Computed values

DFT-r2SCAN predicts that Ba2Pt3Ga (Pmm2, #25) has a Debye temperature from elastic constants of 173.2 K.
optB88-vdW predicts that niobium disulfide (NbS2) (R-3m, #166) has a theoretical band gap of 0.00 eV. When NbS2 (phase not stated) is measured, the band gap is 0 eV (a metal, no gap).
DFT (LDA) gives In2BiSb3Te2 (P1, #1) (remark: doubtful: it includes the strain energy of another functional's geometry) a ΔE_mix vs. P-1 InSb2Te and P-1 InBi2Te of -5.304 meV atom⁻¹.
DSH gives HfSiO4 (I41/amd) (+1% biaxial strain in the (001) plane) a theoretical band gap of 8.64 eV. Measurements on unstrained HfSiO4 (amorphous) find a band gap of 6.0 eV.
r2SCAN+rVV10 gives ordered Mg0.25Hg0.75Te (P-43m, #215) a V/N of 34.5 A^3/atom.
DFT-r2SCAN predicts that Ti6C5 (C2/m, #12) has an e-ph coupling constant of 0.231 and a mean free path of electrons at 300 K of 12.02 nm.
DFT (LDA) gives Ta4W2Mo3 (P-3m1, #164) a V/N of 16.0 A^3/atom.
DFT-r2SCAN gives chalcopyrite cadmium silicon arsenide (I-42d, #122) (-1% biaxial strain in the (100) plane) (remark: without LO-TO splitting) a maximum zone-center phonon frequency (no LO-TO splitting) of 391 1/cm.
HISS predicts that Ti2MoNi (Cmmm, #65) has a theoretical band gap of 0.00 eV.
DFT-HSE06 predicts that Sn2As2Te5 (P-3m1, #164) (-1% biaxial strain in the (0001) plane) has a theoretical E_g (direct) of 0.321 eV.
DFT (LDA) gives Mo2RhNi (P4/mmm, #123) a V/N of 13.2 A^3/atom.
SevenNet-0 (machine-learned potential) predicts that Fe2Ga2Si (C2/m) has a V/N of 13.4 A^3/atom.